Simulation summary

According to HSE06 on r2SCAN+rVV10 geometries, an unsupported (011) nanosheet comprising 8 cationic layers of orthorhombic Pca21-ZrO₂ (polar direction c, 38 Å² surface cell with 2 H⁺ attached to the negative face and 2 OH⁻ to the positive face) (remark: not checked against measurements; sensitive to the arrangement of H) has a vacuum level at the polarization's positive face minus that at its negative face of 0.62 eV.
According to r2SCAN+rVV10, an unsupported (001) nanosheet comprising 6 cationic layers of orthorhombic Pca21-Hf₀.₅Zr₀.₅O₂ (slab with 3 H₂O taken up per side in a 26 Å² cell, c as the polar axis, Hf planes alternating with Zr planes, positive/negative faces defined as cut) (remark: not checked against measurements; the film left that phase as it relaxed, and what it became depends on the search; some molecules are loosely bound and turn easily; sensitive to the arrangement of H) has a vacuum level at the polarization's positive face minus that at its negative face of 0.30 eV.
At the r2SCAN+rVV10 level, a free-standing (101)-oriented film of polar orthorhombic HfO₂ (Pmn21, 6 cation layers thick) (planes indexed in a 3.4 Å × 5.1 Å × 3.8 Å cell, F⁻ adsorbates (positive face) and O-site F (negative face), each at a coverage of 1 per 26 Å² cell) (remark: not checked against measurements; it may have no barrier to the lower form; only metastable) shows a vacuum level at the polarization's positive face minus that at its negative face of 0.00 eV.